Computed values

Crystal	Symmetry	Case	Theory	Result	experiment
Pb₂MgF₆	#4	-	r2SCAN+rVV10	theoretical density 7.55 g/cm^3; energy of cohesion 4.47 eV atom⁻¹	-
Mn2SnS4	Cmmm	transition: Néel	r2SCAN+rVV10 fit to orders	Weiss temperature θ from a fit to spin-configuration energies -481 K; magnon band width W_mag (fit to spin configurations) 41 meV; magnon velocity from energy mapping 17.8 km/s	-
simple cubic elemental tin	-	-	r²SCAN	calculated band gap 0.00 eV	Sn (α): band gap 0.0 eV (0 K, direct)
Ra₂AgO₃	#2	-	r²SCAN	E_form -1.78 eV atom⁻¹	-
LiSn₄S₈	#164	-	r²SCAN	E_form -0.58 eV atom⁻¹	-
FeTi₂VO₇	#2	-	r2SCAN+U	calculated band gap 0.86 eV	-
Na₃Al₅O₉	#164	-	r²SCAN	theoretical density 3.32 g/cm^3; energy above the convex hull of competing phases 102 meV per atom; energy of cohesion 5.61 eV atom⁻¹	-
TaVB₄	#191	-	r²SCAN	theoretical density 9.01 g/cm^3; energy of cohesion 6.96 eV atom⁻¹; electronic density of states at the Fermi level N(EF) 0.37 per eV per atom	-
Y2CI2	R-3m	-	HSE06	calculated band gap 1.17 eV	-
BaPbFe₄O₈	#149	-	r2SCAN+U	theoretical density 5.21 g/cm^3	-
CaCd₂As₂ (112̄0) surface	#164	-	HSE06, with the vacuum from r2SCAN	ionization potential from the HSE06 hybrid functional 4.37 eV; EA (HSE06) 3.30 eV	-
Bi3O4Br	P4/mmm	-	r2SCAN+rVV10, harmonic	lowest zone-center optical phonon frequency from r2SCAN (imaginary modes shown as negative) 57 cm^-1; frequency of the top phonon branch at Γ at the r2SCAN level, ignoring LO-TO splitting 509 cm^-1; lowest r2SCAN vibrational frequency among modes that double the unit cell (negative for an imaginary mode) 23 cm^-1; largest imaginary phonon frequency (r2SCAN, given as negative, 0 if none) 0 cm^-1; maximum phonon frequency (r2SCAN) 552 cm^-1; ⟨ωph⟩ (r2SCAN) 223 cm^-1	-